Task: estimate the DD-PBE0 on HSE06 geometries result for As on Si's site next to Zn on Si's site in diamond cubic Si (space group Fd-3m) (charge 0, spin 1/2, about Cs symmetry).
Answer: net spin magnetization summed over all As sites 0.01 electrons, net spin magnetization summed over all Si sites 0.89 electrons and net spin magnetization summed over all Zn sites 0.11 electrons